Calculated properties

Crystal	Space group	Case	Method	Remark	Log10 of the permeability in atoms/(m s) (100 °C)	Log10 of the permeability in atoms/(m s) (400 °C)	Log10 of the permeability in atoms/(m s) (800 °C)
Al1 Ir1	Pm-3m, #221	Cl hopping between interstitial positions, p(HCl) = p(H<sub>2</sub>) = 1 bar, assuming a dilute solution and no compound formation	RPBE + harmonic transition-state theory on rescaled r²SCAN geometries and vibrations	not checked against measurements; the real crystal is probably full of vacancies, unlike this ideal one; the small cell strains the interstitial, raising its energy; the small cell strains the saddle, raising its energy	-110.1	-53.4	-27.0
Al1 Co1	Pm-3m, #221	Cl hopping between interstitial positions, P_Cl<sub>2</sub> = 1 bar, hypothetical dilute solution with compound formation suppressed	r²SCAN + harmonic transition-state theory	not checked against measurements; run without spin, though r2SCAN would give the crystal moments; the small cell strains the interstitial, raising its energy; the small cell strains the saddle, raising its energy	-91.1	-42.6	-20.1
C1 Mo2	Pbcn, #60	H hopping between interstitial positions, fastest diffusion direction [001], 1 bar H<sub>2</sub>, dilute limit assumed, tunneling and compound formation neglected	r²SCAN+rVV10 + harmonic transition-state theory on rescaled r²SCAN geometries and vibrations	not checked against measurements	8.7	13.3	15.4
Al3 Sc1	Pm-3m, #221	N hopping between interstitial positions, P_N<sub>2</sub> = 1 bar, hypothetical dilute solution with compound formation suppressed	PBEsol + harmonic transition-state theory on rescaled r²SCAN geometries and vibrations	not checked against measurements; beyond the dilute limit, so only a formal value	12.8	15.0	16.2
V	Im-3m	N migration by the interstitial mechanism, under 1 bar of N2, as if the solution stayed dilute and no compound formed	PBEsol + harmonic transition-state theory on rescaled r²SCAN geometries and vibrations	the same calculation in r2SCAN missed its lab check on diffusivities; run without spin, though r2SCAN would give the crystal moments; beyond the dilute limit, so only a formal value	41.2	30.9	26.2
Si1 Ti1	Pnma, #62	H hopping between interstitial positions, fastest diffusion direction [010], 1 bar H<sub>2</sub>, dilute limit assumed, tunneling and compound formation neglected	r²SCAN + harmonic transition-state theory	not checked against measurements	7.0	12.4	15.0
Al1 N2 Ti1	I4<sub>1</sub>/amd, #141	O hopping between interstitial positions, at rest O takes a site of N and pushes that atom out, in the fastest direction, within the (001) plane, under 1 bar each of H2O and H2, as if the solution stayed dilute and no compound formed	r²SCAN+rVV10 + harmonic transition-state theory on rescaled r²SCAN geometries and vibrations	not checked against measurements	-49.7	-18.7	-4.2
Al	Fm-3m, #225	O hopping between interstitial positions, P_O<sub>2</sub> = 1 bar, hypothetical dilute solution with compound formation suppressed	r²SCAN + harmonic transition-state theory	this method missed its lab check on diffusivities; beyond the dilute limit, so only a formal value	49.0	35.4	29.2
Ru	P6<sub>3</sub>/mmc, #194	H hopping between interstitial positions, fastest diffusion direction [001], 1 bar H<sub>2</sub>, dilute limit assumed, tunneling and compound formation neglected	r²SCAN + harmonic transition-state theory	this method missed its lab check on activation energies	7.5	12.7	15.1
Au	Fm-3m	H migration by the interstitial mechanism, no tunneling, under 1 bar of H2, as if the solution stayed dilute and no compound formed	r²SCAN+rVV10 + harmonic transition-state theory on rescaled r²SCAN geometries and vibrations	the same calculation in r2SCAN missed its lab check on activation energies	6.1	12.0	14.9
TiAl	P4/mmm	S migration by the interstitial mechanism, in the fastest direction, along [001], under 1 bar of S2, as if the solution stayed dilute and no compound formed	RPBE + harmonic transition-state theory on rescaled r²SCAN geometries and vibrations	not checked against measurements; run without spin, though r2SCAN would give the crystal moments	-7.9	3.6	9.0
Rh	Fm-3m, #225	S hopping between interstitial positions, P_S<sub>2</sub> = 1 bar, hypothetical dilute solution with compound formation suppressed	r²SCAN+rVV10 + harmonic transition-state theory on rescaled r²SCAN geometries and vibrations	not checked against measurements; the small cell strains the saddle, raising its energy	-25.3	-6.3	2.5